At the r2SCAN on HSE06 geometries level, a pair made of a boron dopant on a silicon site and a phosphorus dopant on a silicon site (BSi–PSi) in β-silicon nitride (charge -1, spin 1/2, about C1 symmetry, nucleus: N with 1 P at 1.71 Å and 2 Si at 1.74 to 1.75 Å, 1.71 Å from the atom with the most spin) (remark: this charge is never the stable one) shows a ¹⁴N quadrupole coupling constant e²qQ/h of -2.80 MHz and a spin-up minus spin-down electron count in the atom's Voronoi cell of 0.070 electrons.
According to DD-PBE0 on HSE06 geometries, an aluminum vacancy (VAl) in 2H-aluminum nitride (charge -1, spin 1, about Cs symmetry, nucleus: N with 3 Al at 1.79 to 1.82 Å, 3.37 Å from the atom with the most spin, mean of 2 alike) (remark: the sign means little, as η is near 1) has a ¹⁴N quadrupole coupling constant e²qQ/h of -0.43 MHz.